First-principles data

When Cs3RbGa4S8 in C2 is calculated with r2SCAN, the hole eff. mass (directional harmonic avg.) is 2.085 m_e and the E_mix (ref. CsGaS2 and RbGaS2, both C2/c) is 2.050 meV/atom. When Ca2Sn2SiGeO10 in C2 is calculated with PBEsol (remark: doubtful), the hole eff. mass (directional harmonic avg.) is 2.523 m_e. When Sr4TeSe3 in Pm-3m is calculated with PBE, the hole eff. mass (directional harmonic avg.) is 0.373 m_e, the modulus of rigidity (Hill average) is 26.11 GPa, the modulus of elasticity (Hill average) is 64.08 GPa, the largest normal-mode wavenumber at the simulation cell's Brillouin-zone center is 157.7 cm-1, the ν_VRH is 0.227 and the polycrystalline P-wave velocity is 4.074 km s⁻¹. We ran PBE+D3(BJ) on Sb2SeSI2 in Pmn21 and found that its hole eff. mass (directional harmonic avg.) is 0.754 m_e. We ran PBEsol on YSc4Al2InN8 in Pm and found that its hole eff. mass (directional harmonic avg.) is 0.506 m_e and its E_mix (ref. YSc4In3N8 and YSc4Al3N8, both Pm) is 8.740 meV/atom. We ran PBE on Rb2CdI4 in I4/mmm and found that its hole eff. mass (directional harmonic avg.) is 1.617 m_e. We ran GFN1-xTB (tight binding) on B3As2N in Cmc21 and found that its hole eff. mass (directional harmonic avg.) is 0.549 m_e, its modulus of rigidity (Hill average) is 175.8 GPa, its modulus of elasticity (Hill average) is 410.4 GPa, its largest normal-mode wavenumber at the simulation cell's Brillouin-zone center is 872.1 cm-1, its E_mix (ref. BAs and BN, both P63mc) is 276.8 meV/atom and its ν_VRH is 0.167. We ran optB88-vdW on Ga4AlAs5 in R3m (remark: doubtful: the gap is so narrow that the bands may be inverted) and found that its hole eff. mass (directional harmonic avg.) is 0.051 m_e. When cadmium thioaluminate in C2 is calculated with PBEsol (remark: doubtful), the hole eff. mass (directional harmonic avg.) is 1.962 m_e. We ran AM05 on Na4Mg4SbP3 in Cm (remark: doubtful: the gap is so narrow that the bands may be inverted) and found that its hole eff. mass (directional harmonic avg.) is 0.245 m_e. We ran TPSS on an isolated sheet of 3R-molybdenum diselenide (1 layer thick) and found that its hole eff. mass (directional harmonic avg.) is 0.656 m_e. When an isolated sheet of Sn6TeSSe10 is calculated with PBEsol+D3(BJ), the hole eff. mass (directional harmonic avg.) is 0.387 m_e. We ran PBE on AlIn2GaN4 in Cm and found that its hole eff. mass (directional harmonic avg.) is 0.263 m_e, its largest normal-mode wavenumber at the simulation cell's Brillouin-zone center is 664.8 cm-1 and its E_mix (ref. In3GaN4 and Al3GaN4, both Cm) is 39.87 meV/atom. When SnSi2Ge3 in Pmn21 is calculated with rev-vdW-DF2 (remark: doubtful: the gap is so narrow that the bands may be inverted), the hole eff. mass (directional harmonic avg.) is 0.042 m_e. When Mg2SnGeO4 in Pm is calculated with PBE, the hole eff. mass (directional harmonic avg.) is 1.153 m_e and the largest normal-mode wavenumber at the simulation cell's Brillouin-zone center is 603.5 cm-1. We ran PBEsol on Cd4Mg3ZnSe3Te5 in Pm and found that its hole eff. mass (directional harmonic avg.) is 0.294 m_e and its E_mix (ref. Cd4Zn4Se3Te5 and Cd4Mg4Se3Te5, both Pm) is 8.076 meV/atom. We ran PW91 on Li2AsPSe4 in P1 and found that its hole eff. mass (directional harmonic avg.) is 0.541 m_e and its E_mix (ref. LiAsSe2 and LiPSe2, both Cc) is 1.081 meV/atom. When Y2Sc4AlInN8 in Fmmm is calculated with LDA, the hole eff. mass (directional harmonic avg.) is 0.415 m_e and the E_mix (ref. YSc2AlN4 and YSc2InN4, both Pmmm) is -0.318 meV/atom. We ran PBE+D3(BJ) on a sheet of Sb2Se3 in Pnma (1 layer) (remark: doubtful) and found that its hole eff. mass (directional harmonic avg.) is 0.523 m_e. When MgZn5O6 in P3m1 is calculated with AM05, the hole eff. mass (directional harmonic avg.) is 0.637 m_e. When AlNbO4 in Pbcn is calculated with r²SCAN+rVV10, the hole eff. mass (directional harmonic avg.) is 1.468 m_e, the modulus of rigidity (Hill average) is 123.6 GPa, the modulus of elasticity (Hill average) is 319.2 GPa, the ν_VRH is 0.292 and the polycrystalline P-wave velocity is 9.078 km s⁻¹. When Bi2Sb2STe5 in Pm is calculated with PBE+D3(BJ) (remark: doubtful: the gap is so narrow that the bands may be inverted), the hole eff. mass (directional harmonic avg.) is 0.104 m_e. We ran PBE on Cd2HfSiO6 in Cm (remark: doubtful) and found that its hole eff. mass (directional harmonic avg.) is 2.062 m_e. When Na4O12I3Br in R3 is calculated with PBEsol (remark: doubtful), the hole eff. mass (directional harmonic avg.) is 2.684 m_e.